Simulation summary

crystal & symmetry & case & functional & remark & result \\
\hline
Ga3AlN2P2 & Cm & -1.6% uniaxial strain along [010] & PET-OMat-S (machine-learned potential) & - & strain energy per atom 2.307 meV atom⁻¹; applied uniaxial stress (σ > 0 for tension) -2.860 GPa \\
NbScBa2O6 & No. 25 & -1.2% biaxial strain parallel to (010) & CHGNet 0.3.0 (machine-learned potential) & - & cell volume per atom 14.4 Å³/atom \\
Bi3Sr5 & No. 193 & uniaxial [1-100] strain of +0.75% & PET-OMAD-S (machine-learned potential) & - & cell volume per atom 37.3 Å³/atom \\
PbCs2O3 & No. 63 & +1% biaxial strain parallel to (001) & MACE-MPA-0+D3(BJ) (machine-learned potential) & - & strain energy per atom 1.137 meV atom⁻¹; average in-plane normal stress (+ tensile, − compressive) 0.777 GPa \\
VTaCN & No. 174 & lattice parameters set to TaNbCN values & GGA-PBEsol & - & computed energy gap 0.00 eV \\
NiPt2CoSi2 & No. 160 & - & SCAN & - & density of electronic states g(E) within roughly 0.2 eV on either side of the Fermi level 0.599 states/eV per atom \\
GeSiO4 & Imm2 & at 2.5 GPa & revPBE & - & computed smallest direct gap 4.515 eV \\
NaLa2FeO6 & R-3 & +2% biaxial strain in the (11-20) plane, other dimensions held & GGA-PBEsol & doubtful & electron effective mass 1.49 m₀ \\
ordered RuGe0.25Si0.75 & No. 146 & - & MACE-MPA-0 (machine-learned potential) & - & lowest zone-center optical phonon frequency (negative if imaginary) 118.8 cm^-1 \\
manganous chloride & No. 137 & - & PBE0 & not the ground state & magnetic moment per atom 1.67 μB/atom \\
CuCoGe2 & No. 31 & +0.5% biaxial strain parallel to (100) & PW91 & - & computed energy gap 0.00 eV \\
HgBe2STe2 & P3m1 & - & GGA-PBE & - & computed energy gap 0.00 eV \\